Simulation summary

PBEsol on HSE06 geometries predicts that Cd on Ga's site next to a vacancy of N in wurtzite GaN [P63mc] (charge +1, spin 1/2, about Cs symmetry, nucleus: Ga with 3 N at 1.89 to 1.90 Å, 3.18 Å from the atom with the most spin, mean of 2 alike) (remark: this charge is never the stable one; the isotropic part lacks core polarization) has an isotropic ⁶⁹Ga hyperfine coupling a of 83.4 MHz and an axial ⁶⁹Ga hyperfine coupling b (A∥ = a + 2b) of 26.3 MHz.